Calculated properties

With DFT (r2SCAN), we obtain for YBi2WO8 (Cmmm) an interband contribution to ε_2 at 3 eV of 2.6 and an interband contribution to ε_2 at 5 eV of 9.2.

Calculations on La2H5 (I41/amd) with DFT (r2SCAN) yield an interband contribution to ε_2 at 3 eV of 3.4 and an interband contribution to ε_2 at 5 eV of 5.6.

With DFT (r2SCAN), we obtain for Ba2LuO4 (I4/mmm) a volume magnetization μ_0M of 0.095 T and a spin polarisation at the Fermi level of -96 %.

Calculations on Ca2Pd4SbAs3 (P-4m2) with DFT (r2SCAN) yield a N_3d(E_F) of Ca in states/(eV·Ca atom) of 0.24, a N_4d(E_F) of Pd in states/(eV·Pd atom) of 0.33, a N_5s(E_F) of Sb in states/(eV·Sb atom) of 0.054, a N_5p(E_F) of Sb in states/(eV·Sb atom) of 0.30, a N_4s(E_F) of As in states/(eV·As atom) of 0.045 and a N_4p(E_F) of As in states/(eV·As atom) of 0.49.

Calculations on Na2CdSnCl6 (R3) with r²SCAN+rVV10 yield an electron mass m* in the basal (ab) plane of 1.0 m_e and an electron effective mass along c of 0.67 m_e.

With r²SCAN+rVV10, we obtain for SrZnSb2 (I4/mmm) a Zn 3d PDOS per atom integrated over occupied states of 10, an E_F-referenced center of mass of the occupied Zn 3d partial DOS of -7.94 eV, a Sb 5s PDOS per atom integrated over occupied states of 1.8, an E_F-referenced center of mass of the occupied Sb 5s partial DOS of -9.31 eV, a Sb 5p PDOS per atom integrated over occupied states of 4.2 and an E_F-referenced center of mass of the occupied Sb 5p partial DOS of -2.63 eV.

Calculations on Y8As3NSe4 (R-3m) with DFT (r2SCAN) yield an interband contribution to ε_2 at 3 eV of 4.6 and an interband contribution to ε_2 at 5 eV of 8.2.

Calculations on HfCoGa2 (I4mm) with DFT (r2SCAN) yield a closest Co–Ga contact distance of 2.41 Å, a closest Hf–Co contact distance of 2.64 Å and a closest Hf–Ga contact distance of 2.77 Å.

Calculations on CaIrGaAl (C2/m) with DFT (r2SCAN) yield an abs(C_Q) for Ga of 37.7 MHz, a highest nuclear quadrupole resonance frequency of gallium of 18.9 MHz, a main component V_zz of the EFG tensor at Al of 3.82 ×10²¹ V/m², an aluminum electric field gradient (EFG) asymmetry parameter of 0.04, an abs(C_Q) for Al of 13.5 MHz and a highest nuclear quadrupole resonance frequency of aluminum of 4.06 MHz.

With DFT (r2SCAN), we obtain for Hf4MoIr3 (I4/mmm) a C11 of 339 GPa, a C12 of 165 GPa, a C13 of 131 GPa, a C33 of 378 GPa, a C44 of 83.0 GPa and a C66 of 80.6 GPa.

With DFT (r2SCAN), we obtain for Sc4Ru5Sn (P4/mmm) an average net Bader charge per Sc atom of 1.50 e, an average net Bader charge per Ru atom of -1.31 e and an average net Bader charge per Sn atom of 0.55 e.

Calculations on SrGaSn3 (C2/m) with DFT (r2SCAN) yield an interband contribution to ε_2 at 3 eV of 16 and an interband contribution to ε_2 at 5 eV of 4.8.

Calculations on Ni15GaSi4 (P4/mmm) with DFT (r2SCAN) yield a Ni 3d PDOS per atom integrated over occupied states of 8.9, an E_F-referenced center of mass of the occupied Ni 3d partial DOS of -2.15 eV, a Ga 4s PDOS per atom integrated over occupied states of 1.3, an E_F-referenced center of mass of the occupied Ga 4s partial DOS of -7.39 eV, a Ga 4p PDOS per atom integrated over occupied states of 2.5 and an E_F-referenced center of mass of the occupied Ga 4p partial DOS of -4.41 eV.

Calculations on La3Sn (I4/mmm) with DFT (r2SCAN) yield a real part ε_1 of the complex permittivity for 633 nm light of -6.1 and an imaginary dielectric function ε_2(633 nm) of 18.

Calculations on C2H4N5NaO6 (C2/c) with r²SCAN+rVV10 yield an electron density-of-states effective mass of 12 m_e, a N_C (300 K) of 9.9e+20 per cm³, a splitting between the lowest and second-lowest conduction bands of 0.00 eV, a hole eff. mass of 16 m_e, a hole DOS mass m_dh of 11 m_e and an effective density of states in the valence band at 300 K of 9.7e+20 per cm³.

Calculations on NdMg2Cu9 (P63/mmc) with DFT (r2SCAN) yield a σ_abs/V for a small spherical nanoparticle in water at λ = 400–700 nm of 22 μm²/μm³ and a σ_abs/V for a small spherical nanoparticle in water at λ = 700–1350 nm of 2.3 μm²/μm³.

Calculations on Sr2Ni3Zn2 (C2/m) with DFT (r2SCAN) yield an unscreened Drude plasma frequency ħω_p of 3.25 eV, a minimum unscreened ħω_p over polarizations of 2.39 eV, a position of the lowest plasmon resonance of 6.25 eV, a −Re(ε)/Im(ε) at a wavelength of 633 nm of 0.40, a solar absorptivity of the opaque material of 42 % and a luminous transmittance of a 10 nm thick film of 31 %.

Calculations on Au8Zn2Si (Cm) with DFT (r2SCAN) yield a closest Au–Si contact distance of 2.44 Å and a closest Au–Zn contact distance of 2.61 Å.

With DFT (r2SCAN), we obtain for Mg8Pd2Zn (C2/m) a CIE 1976 lightness of 91, a CIELAB red-green coordinate a* of 1, a CIELAB b* of 3 and a chroma C* of 3.

With DFT (r2SCAN), we obtain for CaMgPd2Al2 (P-3m1) a ρ × λ (worst axis) of 19.0 ×10⁻¹⁶ Ω m².

Calculations on TaC10N2H10Cl4 (C2/m) with r²SCAN+rVV10 yield a closest H–C contact distance of 1.08 Å, a closest N–C contact distance of 1.35 Å, a closest N–Ta contact distance of 2.20 Å and a closest Ta–Cl contact distance of 2.37 Å.

With DFT (r2SCAN), we obtain for LaCoZn2 (R3m) a La 5d PDOS per atom integrated over occupied states of 2.6, an E_F-referenced center of mass of the occupied La 5d partial DOS of -2.00 eV, a La 4f PDOS per atom integrated over occupied states of 0.2, an E_F-referenced center of mass of the occupied La 4f partial DOS of -1.35 eV, a Co 3d PDOS per atom integrated over occupied states of 7.9 and an E_F-referenced center of mass of the occupied Co 3d partial DOS of -1.94 eV.

With DFT (r2SCAN), we obtain for ErTc2 (P63/mmc) an unscreened Drude plasma frequency ħω_p of 4.12 eV, a minimum unscreened ħω_p over polarizations of 4.06 eV, a position of the lowest plasmon resonance of 10.33 eV, a −Re(ε)/Im(ε) at a wavelength of 633 nm of 0.29, a solar absorptivity of the opaque material of 33 % and a luminous transmittance of a 10 nm thick film of 16 %.

Calculations on SrCa2As2 (P-3m1) with r²SCAN+rVV10 shifted to the HSE06 gap yield a n(E ⊥ c) at 589 nm of 2.99 and a RI at 589 nm (along c) of 3.08.